Within r²SCAN, the (101) surface of Sc4SiSe3 in I4/mmm (ending in half a plane of ScSe over ScSe and ScSi) is found to have a surface relaxation Δz of the outer Sc atoms (relative to the slab center, outward positive) of -0.31 angstrom and a surface relaxation Δz of the outer Se atoms (relative to the slab center, outward positive) of 0.13 angstrom.

Within r²SCAN, a (0001) slab of zinc hexafluorostannate (ZnSnF6) in R-3, No. 148 (terminated by a half-occupied layer of Zn over 3 F) is found to have a surface relaxation Δz of the outer Zn atoms (relative to the slab center, outward positive) of -2.24 angstrom.